the gas-phase ligand-exchange reaction MoOCl3 + Zn(C2H5)2 → MoO(C2H5)Cl2 + Zn(C2H5)Cl was studied in ωB97X-D3(BJ), where its first reactant's reacting Mo–Cl bond length equals 2.24 Å, its Mayer bond order of the reacting Mo-Cl bond in the first reactant equals 1.09, its Mo Hirshfeld charge (first reactant) equals 0.76 e, its Zn–C interatomic distance for the bond undergoing reaction in the second reactant equals 1.96 Å, its Mayer bond order of the reacting Zn-C bond in the second reactant equals 0.97 and its Hirshfeld charge on Zn in the second reactant equals 0.48 e.
Within ωB97X-D3(BJ), the transition state of the gas-phase abstraction Mo((CH3)3CN)2Cl2 + SiH3 → Mo((CH3)3CN)2Cl + SiH3Cl (doublet path) is found to have a length of the breaking Mo–Cl bond of 2.51 Å, a Mayer bond order of the scissile molybdenum–chlorine bond of 0.49, an interatomic distance R(Si-Cl) of the incipient bond of 2.25 Å and a Mayer bond order of the developing silicon–chlorine bond of 0.74.
Within ωB97X-D3(BJ), the transition state of the gas-phase protolysis MoCp2Cl2 + HI → MoCp2ClI + HCl (singlet path) (remark: spin-contaminated) is found to have a length of the breaking Mo–Cl bond of 4.54 Å, a Mayer bond order of the scissile molybdenum–chlorine bond of 0.03, a length of the breaking H–I bond of 2.35 Å, a Mayer bond order of the scissile hydrogen–iodine bond of 0.18, an interatomic distance R(Mo-I) of the incipient bond of 4.30 Å and a Mayer bond order of the developing molybdenum–iodine bond of 0.07.
the gas-phase ligand exchange Mo((CH3)3CN)2Cl2 + AlH3 → MoH((CH3)3CN)2Cl + AlH2Cl was studied in ωB97X-D3(BJ), where its first reactant's reacting Mo–Cl bond length equals 2.29 Å, its Mayer bond order of the reacting Mo-Cl bond in the first reactant equals 0.93, its Mo Hirshfeld charge (first reactant) equals 0.70 e, its Al–H interatomic distance for the bond undergoing reaction in the second reactant equals 1.59 Å, its Mayer bond order of the reacting Al-H bond in the second reactant equals 0.95 and its Hirshfeld charge on Al in the second reactant equals 0.49 e.
the post-reaction complex of the ligand exchange MoOCl3 + Al(C2H5)3 → MoO(C2H5)Cl2 + Al(C2H5)2Cl in the gas phase (doublet) was studied in ωB97X-D3(BJ), where its Mo–Cl separation for the bond that undergoes scission in the reaction equals 2.53 Å, its Mo–Cl Mayer BO (bond cleaved in the reaction) equals 0.62, its Al–C separation for the bond that undergoes scission in the reaction equals 4.10 Å, its Al–C Mayer BO (bond cleaved in the reaction) equals 0.00, its Mo–C distance (bond formed in the reaction) equals 2.08 Å and its Mayer bond order of the Mo–C bond formed in the reaction equals 1.10.
the gas-phase ligand exchange MoO2Cl2 + BBr3 → MoO2BrCl + BBr2Cl was studied in ωB97X-D3(BJ), where its first reactant's reacting Mo–Cl bond length equals 2.24 Å, its Mayer bond order of the reacting Mo-Cl bond in the first reactant equals 1.00, its Mo Hirshfeld charge (first reactant) equals 0.89 e, its B–Br interatomic distance for the bond undergoing reaction in the second reactant equals 1.89 Å, its Mayer bond order of the reacting B-Br bond in the second reactant equals 1.38 and its Hirshfeld charge on B in the second reactant equals 0.09 e.
Within ωB97X-D3(BJ), the insertion channel of the gas-phase SiHCl + MoCl4 reaction leading to Mo(SiHCl2)Cl3 is found to have a d(Mo–Cl) of the broken bond in the product of 3.65 Å, a Mayer bond order (MBO) of the cleaved Mo–Cl bond in the product of 0.05, a new Mo–Si bond length in the product of 2.44 Å, a MBO(Mo–Si) for the new bond in the product of 1.02, a new Si–Cl bond length in the product of 2.05 Å and a MBO(Si–Cl) for the new bond in the product of 1.16.
Within ωB97X-D3(BJ), the transition state of the gas-phase abstraction Mo((CH3)3CN)2Cl2 + H → Mo((CH3)3CN)2Cl + HCl (doublet path) is found to have a length of the breaking Mo–Cl bond of 2.50 Å, a Mayer bond order of the scissile molybdenum–chlorine bond of 0.59, an interatomic distance R(H-Cl) of the incipient bond of 1.67 Å and a Mayer bond order of the developing hydrogen–chlorine bond of 0.39.
the gas-phase formation of MoO2(CH3O)2 and HCl from MoO2(CH3O)Cl and CH3OH by protonolysis was studied in ωB97X-D3(BJ), where its first reactant's reacting Mo–Cl bond length equals 2.26 Å, its Mayer bond order of the reacting Mo-Cl bond in the first reactant equals 0.95, its Mo Hirshfeld charge (first reactant) equals 0.94 e, its H–O interatomic distance for the bond undergoing reaction in the second reactant equals 0.96 Å and its Mayer bond order of the reacting H-O bond in the second reactant equals 0.98.
Within ωB97X-D3(BJ), the gas-phase ligand-exchange reaction MoH2Cl2 + BH3 → MoH3Cl + BH2Cl is found to have a first reactant's reacting Mo–Cl bond length of 2.23 Å, a Mayer bond order of the reacting Mo-Cl bond in the first reactant of 1.09, a Mo Hirshfeld charge (first reactant) of 0.56 e, a B–H interatomic distance for the bond undergoing reaction in the second reactant of 1.20 Å, a Mayer bond order of the reacting B-H bond in the second reactant of 0.98 and a Hirshfeld charge on B in the second reactant of 0.18 e.